Computed values

formula  space group  case  method  remark  result
CsFeInF6  Imma  -  PBE+U  -  magnetization M 0.00 μB per atom
Pb4SnSe5  I4/mmm  -1.5% equibiaxial strain in (001)  DFT (PBEsol)  -  strain energy 6.150 meV per atom; average in-plane stress (tensile positive) -2.398 GPa
IrCo3  R-3m  -  DFT (PBE)  -  magnetization M 1.34 μB per atom
Cu6GaSn  Pmm2  +1.6% equibiaxial strain in (001)  DFT (PBEsol)  -  a-axis length 4.308 angstrom; b 5.425 angstrom; c-axis length 4.499 angstrom; crystallographic density Dx 8.996 g/cm³; ⟨dNN⟩ 2.571 angstrom; shortest center-to-vertex distance in the Sn coordination polyhedron 2.653 angstrom
Li2TaNbO6  P4/mmm  -  DFT (PBE)  doubtful  electron effective mass 0.40 mₑ
TaAl  P4/mmm  +1% strain applied along the [001] axis  PET-OMat-S (machine-learned potential)  -  strain energy 1.026 meV per atom; uniaxial stress (+ tensile, − compressive) 1.980 GPa
Si5C3Ge2  I-4m2  +1.6% equibiaxial strain in (001)  PBE+D3(BJ)  doubtful  strain energy 3.541 meV per atom
GeHfO3  Pm-3m  -  DFT (PBEsol)  -  atomic volume 13.4 A^3/atom
ZrTiO4  Pmmm  +2% uniaxial strain along [001]  DFT (PBE)  -  atomic volume 12.1 A^3/atom
HfTi2N2O  I4mm  -1.5% equibiaxial strain in (001)  DFT-LDA  -  (001) out-of-plane strain 0.836 %
Ag2InScO4  P-3m1  +2% biaxial strain in the (0001) plane, other dimensions held  HSEsol  -  calculated minimum direct band gap 2.970 eV
CuSbCl2I2  P3m1  at p = 3 GPa  DFT-LDA  -  DOS within ~0.2 eV of EF 0.526 states/eV per atom